Calculated properties

GaP, 2D form
functional: LDA
calculated minimum direct band gap: 1.864 eV

P2O5 (Fdd2)
functional: HSE
calculated minimum direct band gap: 7.391 eV

ZnIn2S4, sheet, -1.2% biaxial strain in its plane
functional: HSE06+D3(BJ)
calculated minimum direct band gap: 0.153 eV

ScTaO4 (P-4m2), at 8 GPa
functional: GW (G0W0@PBE)
calculated minimum direct band gap: 4.337 eV

Ge4SSe2Te (Pm), -1.5% uniaxial strain along [010]
functional: LDA
calculated minimum direct band gap: 0.641 eV

LiLaSn2O6 (I-42m)
functional: GGA-PBE
calculated minimum direct band gap: 1.902 eV

HgZnSiSe4 (I-4)
functional: PW91
calculated minimum direct band gap: 1.304 eV

SnSi4 (R3m), +1.5% biaxial strain in the (0001) plane, other dimensions held
functional: r²SCAN
calculated minimum direct band gap: 0.431 eV